First-principles data

[GGA-PBE] MgCdZn2O4 in P3m1, +2% [11-20] uniaxial strain: m_e* = 0.17 m0
[r2SCAN+SOC] face-centered cubic Au: density of states within about 0.2 eV of the Fermi energy = 0.280 states/eV per atom, average Fermi velocity = 13.63 10⁵ m/s
[PW91] rhombohedral Bi in R-3m (remark: doubtful): density of states within about 0.2 eV of the Fermi energy = 0.072 states/eV per atom, ħω_p,c = 1.845 eV, ρ × λ (directional average) = 88.68 10⁻¹⁶ Ω m², product of resistivity and electron mean free path along the c direction = 115.0 10⁻¹⁶ Ω m²
[r2SCAN meta-GGA] Li6CuZn in P-6m2: formation energy from the elements = -0.01 eV atom⁻¹
[revTPSS] In3Cu5O4 in C2/m: density of states within about 0.4 eV of the Fermi energy = 0.212 states/eV per atom
[r2SCAN meta-GGA] SnPbCd2Zn4Te8 in Pm, ε_biax = -1.2% in the (010) plane: volume per atom = 32.2 A^3/atom
[HSE06@PBE] ordered Sn0.1Si0.4Ge0.5 in Cm, -1% [001] uniaxial strain: calculated energy gap = 0.88 eV
[mBJ] Si3GeP4SeO in P1 (remark: doubtful): harmonic mean of the directional hole effective masses = 0.333 m0
[GGA-PBE] Fe3SSe2 in P63/mmc: calculated energy gap = 0.00 eV
[GGA-PBEsol] TiCoCuAl in P4mm, +1% [100] uniaxial strain: unit cell dimension c = 6.399 angstrom, crystallographic density D_x = 6.453 g/cm³, nearest-neighbor distance averaged over all atoms = 2.497 angstrom, smallest first-neighbour distance of copper = 2.530 angstrom, maximum distance from Cu to its first-shell neighbors = 3.030 angstrom, average transverse strain = -0.339 %
[optB86b-vdW] CsBa2PI2 in P-6m2: harmonic mean of the directional hole effective masses = 2.210 m0
[GGA-PBE] InAlPAs in Pmm2 (remark: doubtful): average high-frequency dielectric constant = 10.77
[MACE-MPA-0 (machine-learned potential)] NbTi3O8 in Cm (remark: without LO-TO splitting): highest-frequency Γ mode without LO–TO splitting = 706 cm^-1
[rigid-ion Morse (force field)] Sr3Ti2ZrO9 in P4/mmm: Voigt–Reuss–Hill shear modulus = 101.4 GPa, Young's modulus (Voigt–Reuss–Hill average) = 254.5 GPa, elastic stiffness c11 = 313.6 GPa, elastic stiffness c12 = 96.36 GPa, elastic stiffness c13 = 105.4 GPa, elastic stiffness c33 = 312.7 GPa
[WC] ordered NiSn0.75Si0.25 in Pm, ε_biax = +3% in the (010) plane: density of states within about 0.2 eV of the Fermi energy = 0.347 states/eV per atom
[MACE-MPA-0 (machine-learned potential)] ZB GaAs, +1.5% (110) biaxial strain, out-of-plane dimension fixed: lowest optical phonon frequency at Γ (imaginary shown as negative) = 235.7 cm^-1